Computed values

Q: What does HSE06 hybrid DFT give for tetragonal HgZnSe₂ [P4̄m2]?
A: The calculated smallest direct gap is 0.924 eV.

Q: What does SevenNet-0 (machine-learned potential) give for tetragonal Fe₂Co₃Pt₇Cu₂ [P4mm]?
A: The formation energy is -0.13 eV per atom.

Q: What does GGA-PBE give for CuAu-I-type PdMn (remark: not the ground state)?
A: The lowest optical phonon at the zone centre (negative if imaginary) is 184.2 cm⁻¹.

Q: What does GGA-PBE give for cubic SrCd₃Se₄ [Pm3̄m]?
A: The density is 5.952 g/cm³, the mean distance to the nearest neighbour is 2.956 Å, the lattice constant a is 5.912 Å and the mean distance from the Sr site to its 6 nearest neighbours is 2.956 Å.